Calculations on the gas-phase protolysis WO2Cl2 + CH3SH → WO2(CH3S)Cl + HCl with ωB97X-D3(BJ) yield an entropy of reaction at 298 K and 1 bar of -9.5 J/(mol K) and a zero-point energy correction to the reaction enthalpy of -4.1 kJ/mol.